formula  space group  system  method  result
monoclinic Fe2P2O7 (ferrous pyrophosphate)  P21/c, monoclinic  -  hybrid DFT (HSE06)  formation energy -2.15 eV per atom
tetragonal ScPd2Si2  I4/mmm, tetragonal  (112) slab  DFT (r2SCAN)  work function 4.61 eV